First-principles data

At the HSE06 level, Pa2N3F in P42/mcm shows a calculated least direct gap of 2.76 eV and a calculated band gap with spin-orbit coupling of 2.56 eV. At the r²SCAN+U level, monoclinic tetracalcium aluminoferrite (Ca2FeAlO5) in P21/m, no. 11 shows a calculated least direct gap of 2.45 eV. According to HSE06, Th2SnO5 in P4/nmm has a calculated least direct gap of 3.27 eV and a density of 8.83 g/cm³. According to HSE06, monoclinic CsTlTi2O5 in Cm, no. 8 has a calculated least direct gap of 4.26 eV, a calculated band gap with spin-orbit coupling of 4.02 eV, a density of 5.33 g/cm³ and an energy above competing phases of 26 meV/atom. According to HSE06, ThHfO4 in C2/c has a calculated least direct gap of 6.53 eV. At the HSE06 level, monoclinic SnSi5 in C2/m, no. 12 shows a calculated least direct gap of 1.14 eV and a calculated band gap with spin-orbit coupling of 0.88 eV. According to HSE06, TlSmMo2O8 in P4/nnc (remark: 4f levels left out) has a calculated least direct gap of 4.58 eV. According to HSE06, RaSnO3 in P63/mmc has a calculated least direct gap of 3.33 eV. When Nb2O5 (orthorhombic, Pbam) is measured, the band gap is 3.5 eV. When Nb2O5 (phase not stated) is measured, the band gap is 3.4 eV (n-type). At the HSE06 level, R-niobium pentoxide in C2/m, no. 12 shows a calculated least direct gap of 4.43 eV and a calculated band gap with spin-orbit coupling of 3.72 eV. In the lab, WO3 (P21/c) shows a smallest direct gap of 3.5 eV (direct optical gap, photoelectrochemical). According to HSE06, trigonal tungsten trioxide (WO3) in P-3, no. 147 has a calculated least direct gap of 3.79 eV. At the HSE06 level, trigonal TiV4MoO9 in P3, no. 143 shows a calculated least direct gap of 1.52 eV and a density of 5.26 g/cm³. According to HSE06, triclinic Hf2SnO5 in P-1, no. 2 has a calculated least direct gap of 3.04 eV.